Computed values

Compound	Symmetry	Case	Theory	Remark	Workfunction [eV]
Mg2 Ni1 Y1	-	(001) thin film, ~12 Å thick, indexed on the ordered crystal's axes, outermost Mg replaced by Zn	DFT (r2SCAN)	-	4.07
(11-20)-oriented Sn1 Zr2 surface	P63/mmc	d_slab = 10.0 Å	DFT (LDA)	-	4.45
Y2NiZn	Fm-3m	(110) surface, 9.7 Å film	DFT-PBEsol	-	3.34
(100)-oriented Au2 Pd6 Pt1 surface	C2/m	d_slab = 8.3 Å	SCAN+rVV10	-	5.18
(001)-oriented Hf2 N3 Sc2 surface	C2/m	d_slab = 10.8 Å	HISS	-	3.02
(11-20)-oriented Ge1 Ir1 Ti1 surface	P-6m2	d_slab = 6.4 Å	DFT (r2SCAN)	-	4.48
Cu1 Pt2	-	(0001) thin film, ~13 Å thick, outermost Pt replaced by Ni	DFT (r2SCAN)	-	5.01
ZrNbSi	Pnma	(010) surface, 3.6 Å film	DFT-PBEsol	-	3.48
(010)-oriented Ti1 W3 surface	Immm	d_slab = 6.6 Å	DFT (r2SCAN)	-	4.83
(11-20)-oriented N1 Sn1 Ti2 surface	P63/mmc	d_slab = 4.7 Å	DFT (r2SCAN)	-	3.43
(100)-oriented Hf2 In5 surface	P4/mbm	d_slab = 15.3 Å	optB86b-vdW	-	3.96
(110)-oriented Mo1 Ti1 V2 surface	F-43m	d_slab = 4.3 Å	DFT (r2SCAN)	-	4.45
(001)-oriented Al6 Ir5 surface	Immm	d_slab = 12.7 Å	r²SCAN+rVV10	-	4.85
(010)-oriented Al1 Lu1 Pt1 surface	Pnma	d_slab = 8.7 Å	DFT (r2SCAN)	-	4.16
(0001)-oriented Au3 Pd1 surface	P63/mmc	d_slab = 9.4 Å	AM05	-	5.21
(0001)-oriented Ni3 Rh2 surface	R-3m	d_slab = 10.3 Å	hybrid DFT (HSE06)	-	4.28
(110)-oriented Mo1 Pd1 Ta2 surface	P4/mmm	d_slab = 9.1 Å	DFT (r2SCAN)	-	4.58
(010)-oriented Ge3 Mo2 Si1 surface	Cm	d_slab = 6.5 Å	DFT-PBEsol	-	4.69
(11-20)-oriented C2 In1 P1 Ti4 surface	P-6m2	d_slab = 7.8 Å	hybrid DFT (HSE06)	-	3.69
(11-20)-oriented Ca1 Nb1 O3 surface	R3c	d_slab = 8.3 Å	hybrid DFT (HSE06)	-	3.09
(010)-oriented Nb1 O8 Ti2 V1 surface	Imm2	d_slab = 9.8 Å	DFT-PBEsol	-	5.26
(100)-oriented Ru1 Sn2 surface	I4/mcm	d_slab = 12.7 Å	hybrid DFT (HSE06)	-	4.31
Hf2Zn	I4/mmm	(100) surface, 6.4 Å film	DFT (r2SCAN)	-	3.95
Pd2NiTe4	C2/m	(010) surface, 10.2 Å film	DFT (r2SCAN)	-	4.76
(100)-oriented Al1 Pd2 Sr1 Zn1 surface	I-4m2	d_slab = 8.3 Å	hybrid DFT (HSE06)	-	3.72
(11-20)-oriented Cu1 Si1 Sr2 surface	R3m	d_slab = 8.3 Å	DFT (r2SCAN)	-	2.76
(010)-oriented Al4 Cu1 Nb1 Ru4 surface	Amm2	d_slab = 4.2 Å	hybrid DFT (HSE06)	-	4.61
(110)-oriented Pd3 Ti1 Zn2 surface	P4/mmm	d_slab = 8.1 Å	BEEF-vdW	-	4.52
(110)-oriented Al1 Co1 Cu1 Ta1 surface	P4mm	d_slab = 4.0 Å	DFT (r2SCAN)	-	4.53
(0001)-oriented Au2 In3 surface	P63/mmc	d_slab = 6.6 Å	mBEEF	doubtful: the k-mesh, or the interpolation on it, may be too coarse	3.97
(11-20)-oriented Ba5 Sr2 surface	R-3m	d_slab = 3.4 Å	DFT-PBEsol	-	2.36
Mo1 Nb2 Ti4	-	(001) thin film, film thickness ca. 12 Å, Miller–Bravais indices {11-20} in the hexagonal parent, V substitution at the outermost Nb positions	hybrid DFT (HSE06)	-	4.05